First-principles data

Within r²SCAN, intermetallic HfTa$_2$Cr$_8$Al [P3m1] is found to have an unscreened intraband plasma energy of 3.21 eV, a smallest eigenvalue of the unscreened plasma frequency tensor of 3.13 eV, a lowest volume plasmon energy E$_p$ of 20.74 eV, a percentage of solar radiation absorbed by an opaque slab of 38 %, a visible light transmittance of a 10 nm film of 12 % and a width of the hyperbolic region of 0.00 eV.